Simulation summary

| compound | theory | remark | result |
|---|---|---|---|
| Cu$_{2}$ZnSiTe$_{4}$(001)/AlGaAs$_{2}$(100) [zincblende (110)] | r2SCAN+rVV10 | - | work of separation 0.51 J/m²; shortest distance across 2.32 Å; interface dipole 0.01 eV |
| a-Al$_{0.8}$Zn$_{0.2}$O$_{1.4}$/GaN heterojunction | r2SCAN with hybrid band edges | a learned potential made the glass | hole barrier 1.344 eV |
| CdZnTe$_{2}$(100) [zincblende (110)]/InGaSb$_{2}$(100) [zincblende (110)] | r2SCAN+rVV10 | - | work of separation 0.98 J/m²; shortest distance across 2.61 Å; interface dipole 0.08 eV |
| Zr$_{9}$S$_{2}$(001)/NiSb$_{2}$(101) | r2SCAN+rVV10 | - | work of separation 3.10 J/m²; shortest distance across 2.60 Å; contact potential -1.12 eV |
| LaMg(100)/ZrSiO$_{4}$(110) | r2SCAN+rVV10 | - | shortest distance across 2.32 Å; interface dipole -1.42 eV |
| Tc$_{3}$Mo gate on a-ZrO$_{2}$ | r2SCAN with HSE06 band edges | a learned potential made the glass; doubtful | hole barrier 3.76 eV |
| P6/mmm TaB2(10-11) on P63mc CdSe(0001)A | r2SCAN+rVV10 | - | shortest distance across 2.07 Å; interface dipole 0.34 eV |
| GeS(100) on top of La$_{2}$SiO$_{5}$(010) | r2SCAN+rVV10 with HSE06 band edges | - | valence offset (film less substrate) 2.30 eV; conduction offset (film less substrate) -2.25 eV |